Calculated properties

Task: estimate the HSE06 on r²SCAN geometries result for β-Ga2O3 (C2/m) with Sc on 8.33% of the Ga sites (3.2×10²¹ cm⁻³) (periodic array of neutral dopants, site beside 6 O, at the undoped r2SCAN lattice, no spin-orbit coupling) (remark: this method missed its lab check).
Answer: calculated bandgap shift upon doping, measured between the host-like band edges 0.306 eV

Q: What does r²SCAN on r²SCAN+rVV10 geometries give for Mo-site-doped 2H-MoS2 (P63/mmc) with an atomic ratio Ta/(Mo + Ta) of 4.17% (7.7×10²⁰ cm⁻³) (non-SOC calculation, bulk layered phase, ordered array of charge-neutral dopants, undoped lattice constants from r2SCAN+rVV10) (remark: the same calculation in HSE06 missed its lab check)?
A: The calculated bandgap shift upon doping, measured between the host-like band edges is -0.039 eV.

Task: estimate the r2SCAN result for InAs (space group F-43m) doped with 6.6×10²⁰ cm⁻³ Si occupying 3.7% of the As sublattice (periodic impurity array (q = 0), undoped r2SCAN+rVV10 latt. params., w/o SOC) (remark: the same calculation in HSE06 missed its lab check).
Answer: calculated bandgap shift upon doping, measured between the host-like band edges -0.011 eV

Q: What does TASK on r²SCAN geometries give for SiGe (space group F-43m) doped with 2.2×10²⁰ cm⁻³ Sb occupying 0.926% of the Ge sublattice (ordered alloy supercell, periodic charge-neutral doping, pristine r2SCAN lattice constants, SOC not included) (remark: the same calculation in HSE06 missed its lab check)?
A: The calculated bandgap shift upon doping, measured between the host-like band edges is -0.016 eV.

Q: What does HSE06 on r²SCAN geometries give for ZnO (P63mc) with Hf on 2.78% of the Zn sites (1.2×10²¹ cm⁻³) (periodic array of neutral dopants, at the undoped r2SCAN lattice, no spin-orbit coupling) (remark: this method missed its lab check)?
A: The calculated bandgap shift upon doping, measured between the host-like band edges is -0.249 eV.

Task: estimate the LAK on r²SCAN geometries result for rhombohedral InGaZnO4 (R3m) with Ce substituting for 25% of the Ga (3.1×10²¹ dopants per cm³) (Ga and Zn ordered into separate layers, periodic impurities in the neutral charge state, lattice vectors from r2SCAN before doping, SOC off) (remark: the same calculation in HSE06 missed its lab check; dopant states pin the Fermi level, so the carrier count is an estimate).
Answer: calculated bandgap shift upon doping, measured between the host-like band edges 0.124 eV

Task: estimate the LAK on r²SCAN geometries result for Si (Fd-3m) substitutionally doped with 1.5×10²¹ cm⁻³ Te (3.12 at.%) (periodic neutral impurities, r2SCAN lattice of the undoped host, spin-orbit coupling neglected) (remark: the same calculation in HSE06 missed its lab check).
Answer: calculated bandgap shift upon doping, measured between the host-like band edges -0.172 eV

Q: What does TASK on r²SCAN geometries give for SnO2 (P42/mnm) with Si on 2.08% of the Sn sites (5.7×10²⁰ cm⁻³) (periodic array of neutral dopants, at the undoped r2SCAN lattice, no spin-orbit coupling) (remark: the same calculation in HSE06 missed its lab check)?
A: The calculated bandgap shift upon doping, measured between the host-like band edges is -0.131 eV.

Q: What does HSE06 on r²SCAN geometries give for hexagonal SiC (4H, P6₃mc) containing 7.6×10²⁰ N atoms/cm³ in place of 1.56% of the C atoms (neutral impurity under periodic boundary conditions, cubic-like (k) site surrounded by 4 Si, site-symmetry group 3m, cell held at the undoped r2SCAN lattice, without spin-orbit coupling) (remark: this method missed its lab check; another form is close in energy, and other methods may prefer it)?
A: The calculated bandgap shift upon doping, measured between the host-like band edges is -0.075 eV.

Task: estimate the r2SCAN result for C-substituted Si3Ge (P-4m2, 2.08% of Si atoms replaced, dopant density 7.5×10²⁰ cm⁻³) (ordered alloy, periodic array of neutral dopants, site beside 4 Si, at the undoped r2SCAN lattice, site symmetry -42m, no spin-orbit coupling) (remark: the same calculation in HSE06 missed its lab check; another form is close in energy, and other methods may prefer it).
Answer: calculated bandgap shift upon doping, measured between the host-like band edges -0.011 eV

Q: What does r2SCAN give for InP (F-43m) with Se on 1.56% of the P sites (3.1×10²⁰ cm⁻³) (periodic array of neutral dopants, at the undoped r2SCAN+rVV10 lattice, no spin-orbit coupling) (remark: the same calculation in HSE06 missed its lab check)?
A: The calculated bandgap shift upon doping, measured between the host-like band edges is -0.020 eV.

Q: What does TASK on r²SCAN geometries give for Si3Ge (P-4m2) doped with 7.5×10²⁰ cm⁻³ phosphorus (6.25% of the Ge sites) (ordered alloy supercell, periodic charge-neutral doping, pristine r2SCAN lattice constants, SOC not included) (remark: the same calculation in HSE06 missed its lab check)?
A: The calculated bandgap shift upon doping, measured between the host-like band edges is -0.025 eV.

Q: What does TASK on r²SCAN geometries give for InAs (space group F-43m) doped with 5.6×10²⁰ cm⁻³ Te occupying 3.12% of the As sublattice (periodic impurity array (q = 0), undoped r2SCAN+rVV10 latt. params., w/o SOC) (remark: the same calculation in HSE06 missed its lab check)?
A: The calculated bandgap shift upon doping, measured between the host-like band edges is 0.025 eV.

Task: estimate the LAK on r²SCAN geometries result for F-43m InAs with [Te_As] = 1.1×10²¹ cm⁻³ (6.25% of As sites) (periodic impurity array (q = 0), undoped r2SCAN+rVV10 latt. params., w/o SOC) (remark: the same calculation in HSE06 missed its lab check).
Answer: calculated bandgap shift upon doping, measured between the host-like band edges 0.059 eV

Task: estimate the r2SCAN result for InGaZnO4 (R3m) with Al on 4% of the In sites (4.9×10²⁰ cm⁻³) (crystal with Ga and Zn in separate layers, periodic array of neutral dopants, at the undoped r2SCAN lattice, no spin-orbit coupling) (remark: the same calculation in HSE06 missed its lab check).
Answer: calculated bandgap shift upon doping, measured between the host-like band edges 0.004 eV

Q: What does TASK on r²SCAN geometries give for Mg-doped GaN (P63mc, 1.39% of Ga sites substituted, 6.1×10²⁰ cm⁻³) (periodic neutral impurities, r2SCAN lattice of the undoped host, spin-orbit coupling neglected) (remark: the same calculation in HSE06 missed its lab check)?
A: The calculated bandgap shift upon doping, measured between the host-like band edges is 0.008 eV.